rhombohedral Al2O3(0001) with a NdGa2(0001) overlayer; r²SCAN+rVV10 (remark: this method failed a lab check: work of separation); work of separation (WoS) 1.96 J m-2
amorphous Nb0.6Si0.4O2.3/Ge; dielectric-dependent PBE0 (remark: a learned potential made the glass; this method failed its lab check); calculated band gap of the dielectric 6.138 eV
ZnAl2O4(110) with a HgCdTe2(100) [zincblende (110)] overlayer; r²SCAN+rVV10; work of separation (WoS) 0.53 J m-2; shortest distance across the interface 2.18 Å; dipole-induced potential shift at the interface -0.76 eV
Si/Ge0.34375Si0.65625 heterostructure, (001) orientation, at the in-plane lattice constant of Si0.75Ge0.25; HSE06+SOC; band offset CBM(second layer) − CBM(first layer) 0.271 eV; band offset VBM(first layer) − VBM(second layer) -0.236 eV; calculated band gap of the first layer 0.961 eV; calculated band gap of the second layer 0.996 eV